First-principles data

Formula & Functional & Bulk modulus [GPa] \\
\hline
B2 LiMg & PBE+D3(BJ) & 30 \\